Calculated properties

- monoclinic HfO2 (P21/c), interstitial W, charge +1, spin 1/2, about C1 symmetry, nucleus: Hf with 7 O at 2.10 to 2.26 Å and 1 W at 2.84 Å, 2.84 Å from the atom with the most spin: HSE06 hybrid DFT (remark: hardly checked against measurements for such a metal; the isotropic part lacks core polarization) hafnium-177 hyperfine interaction tensor eigenvalue closest to zero -4.93 MHz, ¹⁷⁷Hf A-tensor eigenvalue of intermediate magnitude -5.55 MHz, largest-magnitude principal value of the ¹⁷⁷Hf hyperfine tensor -6.42 MHz
- non-crystalline silicon oxycarbide containing 9 atom % C but no H (simulation cell Si42C10O64), reaction Si-O + H2 → Si-H + H-O of one molecule with one Si-O bond, at one 1.7 Å bond picked for a low transition state, with the attacked Si bonded to 3 O and 1 C, and the leaving O to 2 Si at an angle of 125° to the bond, at the transition state: r2SCAN+rVV10 (remark: the glass is a bond-switching model) partial-Hessian imaginary frequency (remaining host atoms fixed) 1140 cm-1, Si···O separation of the attacked centre and the leaving atom 2.00 angstrom, Si–H distance (attacked atom to the molecule's attacking atom) 1.73 angstrom, H–H separation between the attacking and transferring atoms of the molecule 0.98 angstrom, d(O_leaving–H_transferred) 1.24 angstrom
- aqueous-phase oxidation of Ga(OH)2(H2O)-PH2 (a model cluster for GaP) with Br2 at the Ga-P bond, 3 further explicit waters, etchant at 1 mol/L, multistep oxidation: ωB97M-V/SMD//B3LYP-D4 (remark: this method missed its lab check; no saddle was found, so a constrained structure stands in for it; includes the metal's uptake of water; the metal may hold too few waters) electronic energy of the first transition state relative to the separated reactants (P-Br forms and Br-Br breaks) -57.9 kJ/mol, relative electronic energy of TS2 (P–Br bond forming, separated reactants = 0) -211.8 kJ mol⁻¹
- gas-phase reaction ZrF(NMe2)3 → ZrF(NMe2)2 + NMe2: r2SCAN-D4//PBE0-D3(BJ) (remark: not checked against measurements) bond dissociation enthalpy at 298 K 341.6 kJ mol⁻¹
- SnO2 (tetragonal, P42/mnm) with 4.17% P occupancy of the Sn site (1.1×10²¹ cm⁻³), periodic array of neutral dopants, at the undoped r2SCAN lattice, no spin-orbit coupling: r2SCAN meta-GGA (remark: not checked against measurements) Fermi energy above the conduction band edge for jellium doping of the pure host to the same electron density 1.297 eV
- iPr-amd adsorbed on Co/Si-terminated CoSi(100), iPr-amd: N,N'-diisopropylacetamidinate: rev-vdW-DF2 q_ads (Bader) -0.67 e, ΔΦ upon adsorption (1 adsorbate per 1.56 nm²) -0.84 eV, highest adsorbate normal-mode frequency (harmonic approximation) 3117 cm-1
- AlMe3 adsorbed on fluorinated wurtzite ZnO(0001), with 5.6 bridging F per nm², coverage 0.92 per nm², intact: HSE06-D3//r2SCAN+rVV10 (remark: not checked against measurements; the slab has an unscreened polarization field; at best metastable, as a reacted form is lower in r2SCAN+rVV10; a bond of the surface opens) energy of adsorption from one-half of an isolated hexamethyldialuminum molecule -1.43 eV
- elementary step CHCN* + * → CH* + CN* on W(110): harmonic transition-state theory on r2SCAN+rVV10//rev-vdW-DF2 (remark: the same calculation in rev-vdW-DF2 missed its lab check on barriers) base-10 logarithm of the forward reaction rate constant in s⁻¹ at 200 °C 9.7, base-10 logarithm of the forward reaction rate constant in s⁻¹ at 300 °C 10.3, base-10 logarithm of the forward reaction rate constant in s⁻¹ at 400 °C 10.8, log10 kb (s⁻¹ per site, unit coverages) at 300 °C -3.0
- β-Si3N4 (0001) with surface densities of 6.0 nm⁻² for NH2 and 6.0 nm⁻² for NH, surface Si atom (bonded to 3 N, and to O of the adsorbate; 1.5 Å below the adsorbate-free surface's top heavy atom) beside reacted O3 (split into O2 (on Si) and H2NO (with NH2 from the slab, with no bond to the surface)), coverage 0.67 per nm²: r2SCAN on r2SCAN+rVV10 geometries (remark: other products may be lower) net Bader charge of the silicon atom in the ground state 3.10 e, net Bader charge of the core-ionized silicon atom, core-hole charge included 3.12 e
- adlayer of cod on Si-terminated PtSi(011) (axes b < a < c), 1.58 nm² cell, cod: 1,5-cyclooctadiene: rev-vdW-DF2 φ (coverage 0.6 nm⁻²) 4.67 eV, mean Bader charge per adsorbate at 0.6 per nm² -1.08 e, φ (coverage 1.9 nm⁻²) 4.26 eV, mean Bader charge per adsorbate at 1.9 per nm² -1.12 e, φ (coverage 2.5 nm⁻²) 4.13 eV, mean Bader charge per adsorbate at 2.5 per nm² -1.13 e
- dissociation of adsorbed CH3CHCH2 into adsorbed CH3CHCH and H on Mo(321): rev-vdW-DF2 (remark: this method missed its lab check) activation barrier relative to the adsorbed reactant 0.69 eV, transition-state energy referenced to the vapor-phase reactant -1.08 eV
- Si(001)-(2×1), bare except at the reaction site, reaction Ga(CH3)2* → GaCH3* + CH3* (decomposition of an adsorbed fragment; the group's CH3 moves to a surface Si atom that is three or more bonds from its site, and its Ga atom bonds to a surface Si atom that is two bonds from its site) at the two atoms of one dimer (Si-Ga(CH3)2 and Si-CH3), 2.36 nm² cell: transition-state theory on HSE06-D3(BJ)//r2SCAN+rVV10 (remark: r2SCAN+rVV10 missed its lab check on barriers; a state with two lone dangling bonds may have a lower, spin-polarized form) log10(k/s⁻¹) at 400 °C 9.7, log10(k/s⁻¹) at 600 °C 10.2, log10(k/s⁻¹) at 800 °C 10.5, log10(k/s⁻¹) at 1000 °C 10.7